{"formula": "LaYRh2Ge4", "sg": "C2/m", "xc": "HSE06", "density of states within about 0.4 eV of the Fermi energy [states/eV per atom]": 0.305}
{"formula": "Pt5S5Se4Te", "sg": "P3m1", "xc": "TM", "density of states within about 0.4 eV of the Fermi energy [states/eV per atom]": 0.246}
{"formula": "Fe5Co7", "sg": "P3m1", "case": "Ru substitutional on Fe (site 5 of 5), 6.67% Ru", "xc": "r2SCAN", "density of states within about 0.4 eV of the Fermi energy [states/eV per atom]": 0.940, "spin polarization P close to the Fermi level [%]": -63.07, "total spin moment per cell [μB]": 72.21, "maximum local spin moment [μB]": 2.683}
{"formula": "Cr5B2Ge", "sg": "I4/mcm", "xc": "mBEEF", "density of states within about 0.4 eV of the Fermi energy [states/eV per atom]": 0.946}
{"formula": "InB4P5", "sg": "Cm", "xc": "HSE06", "density of states within about 0.4 eV of the Fermi energy [states/eV per atom]": 0.021}
{"formula": "LaIrPdGa2", "sg": "P4/nmm", "case": "neutral Ga monovacancy (5-fold site), 30-atom cell", "xc": "HSE06", "density of states within about 0.4 eV of the Fermi energy [states/eV per atom]": 0.508}
{"formula": "SrCaPd2CuGe3", "sg": "P1", "xc": "HSE06", "density of states within about 0.4 eV of the Fermi energy [states/eV per atom]": 0.395, "ΔE_mix vs. Amm2 Ca2Pd2CuGe3 and Amm2 Sr2Pd2CuGe3 [meV/atom]": 3.800}
{"formula": "NbNi2", "sg": "Fd-3m", "case": "Al substitutional on Ni, 1 in 16", "xc": "HSEsol", "density of states within about 0.4 eV of the Fermi energy [states/eV per atom]": 0.947}
{"formula": "Ba4PdZn3", "sg": "Pmm2", "case": "In substituting for Zn (site 3 of 3), 1 in 12", "xc": "HISS", "density of states within about 0.4 eV of the Fermi energy [states/eV per atom]": 0.699}
{"formula": "Ti3Ru4Al", "sg": "Pmmm", "case": "neutral Ti monovacancy (14-fold site), 32-atom cell", "xc": "PBEsol", "density of states within about 0.4 eV of the Fermi energy [states/eV per atom]": 0.585}
{"formula": "ScZrCoGe2", "sg": "C2/m", "xc": "HSE06", "density of states within about 0.4 eV of the Fermi energy [states/eV per atom]": 0.355}
{"formula": "Ti5Si3", "sg": "I4/mcm", "case": "Ge substitutional on Si (10-fold site), 1 in 12", "xc": "HSE12s", "density of states within about 0.4 eV of the Fermi energy [states/eV per atom]": 0.799}